Crystal & Symmetry & System & Functional & E − E$_{ref}$ in BEEF-vdW (ref: lower-energy structure in the trial report) [meV per atom] \\
\hline
Zr$_5$Ge$_4$ (zirconium germanide) & P6$_3$/mcm, #193 & compare: structure & BEEF-vdW against the same structure relaxed again & 26 \\